{"formula": "tetragonal Ga2AlNAs2", "sg": "I-4m2, No. 119", "xc": "PBEsol", "formation energy per atom [eV atom⁻¹]": -0.19}